Simulation summary

Within r2SCAN+rVV10, AuCu3-type Bi<sub>3</sub>La is found to have a reflectance at 450 nm of 65 %, a reflectance at 550 nm of 68 %, a reflectance at 633 nm of 72 % and a reflectance at 650 nm of 72 %.
Within r2SCAN, AgPd<sub>4</sub>La<sub>2</sub>Si<sub>3</sub> (No. 115) is found to have a reflectance at 450 nm of 42 %, a reflectance at 550 nm of 47 %, a reflectance at 633 nm of 49 % and a reflectance at 650 nm of 50 %.
Within r2SCAN, In<sub>6</sub>Ni<sub>4</sub>La (No. 121) is found to have a reflectance at 450 nm of 55 %, a reflectance at 550 nm of 59 %, a reflectance at 633 nm of 59 % and a reflectance at 650 nm of 58 %.
Within r2SCAN, MnPuGe (No. 194) is found to have a reflectance at 450 nm of 49 %, a reflectance at 550 nm of 49 %, a reflectance at 633 nm of 51 % and a reflectance at 650 nm of 51 %.
Within r2SCAN, GaPd<sub>4</sub>Ba<sub>2</sub>As<sub>3</sub> (No. 115) is found to have a reflectance at 450 nm of 25 %, a reflectance at 550 nm of 55 %, a reflectance at 633 nm of 56 % and a reflectance at 650 nm of 56 %.
Within r2SCAN, ZnCuZr<sub>6</sub> (No. 200) is found to have a reflectance at 450 nm of 63 %, a reflectance at 550 nm of 63 %, a reflectance at 633 nm of 67 % and a reflectance at 650 nm of 67 %.
MgZr2Ni (P4mm) was studied in r2SCAN, where its reflectance at 450 nm equals 58 %, its reflectance at 550 nm equals 58 %, its reflectance at 633 nm equals 62 % and its reflectance at 650 nm equals 62 %.
Fe<sub>2</sub>Mn (No. 63) was studied in r2SCAN, where its reflectance at 450 nm equals 53 %, its reflectance at 550 nm equals 53 %, its reflectance at 633 nm equals 54 % and its reflectance at 650 nm equals 54 %.
LaGeI (P-3m1) was studied in r2SCAN+rVV10, where its reflectance at 450 nm equals 30 %, its reflectance at 550 nm equals 37 %, its reflectance at 633 nm equals 46 % and its reflectance at 650 nm equals 47 %.
Within r2SCAN, Au<sub>3</sub>Zr<sub>2</sub> (No. 139) is found to have a reflectance at 450 nm of 44 %, a reflectance at 550 nm of 44 %, a reflectance at 633 nm of 49 % and a reflectance at 650 nm of 49 %.
Within r2SCAN, InCu<sub>5</sub>Pt<sub>6</sub> (No. 10) is found to have a reflectance at 450 nm of 55 %, a reflectance at 550 nm of 56 %, a reflectance at 633 nm of 60 % and a reflectance at 650 nm of 61 %.
Pd<sub>6</sub>MgY (No. 123) was studied in r2SCAN, where its reflectance at 450 nm equals 58 %, its reflectance at 550 nm equals 52 %, its reflectance at 633 nm equals 45 % and its reflectance at 650 nm equals 46 %.
LiSr4Ag3 (Pmm2) was studied in r2SCAN, where its reflectance at 450 nm equals 61 %, its reflectance at 550 nm equals 64 %, its reflectance at 633 nm equals 72 % and its reflectance at 650 nm equals 73 %.
Within r2SCAN, GaZn<sub>3</sub>Ag<sub>4</sub>Ba<sub>2</sub> (No. 115) is found to have a reflectance at 450 nm of 72 %, a reflectance at 550 nm of 76 %, a reflectance at 633 nm of 70 % and a reflectance at 650 nm of 69 %.
AgDySi (No. 189) was studied in r2SCAN, where its reflectance at 450 nm equals 48 %, its reflectance at 550 nm equals 46 %, its reflectance at 633 nm equals 46 % and its reflectance at 650 nm equals 47 %.
Within r2SCAN, Ca3Pd3Ga8 (C2/m) is found to have a reflectance at 450 nm of 57 %, a reflectance at 550 nm of 61 %, a reflectance at 633 nm of 63 % and a reflectance at 650 nm of 63 %.